First-principles data

monoclinic Co1 Ni6 Pt1 Si8 in #6; GGA-PBEsol; ΔE_f -0.62 eV per atom
tetragonal Bi2 Ge1 Se2 Te2 in #119; LDA; ΔE_f -0.08 eV per atom
orthorhombic Al8 Co1 Cu2 Pt1 in #21; MACE-MPA-0 (machine-learned potential); volume per atom 14.9 A^3/atom
orthorhombic Cu1 K1 S4 Y2 in #63, biaxially strained by -0.5% in the (001) plane; GGA-PBE (remark: doubtful: the differences between the cells may be largely numerical noise or rounding); hole effective mass m_h* harmonically averaged over directions 0.648 m_e